Computed values

Calculations on Pb5S3Se2 (R-3m) with SevenNet-l3i5 (machine-learned potential) yield a shear modulus (VRH average) of 23.34 GPa, a Hill-averaged Young's modulus of 60.54 GPa, a stiffness matrix element C11 of 78.88 GPa, a stiffness matrix element C12 of 30.16 GPa, a stiffness matrix element C13 of 39.87 GPa and a stiffness matrix element C33 of 69.61 GPa.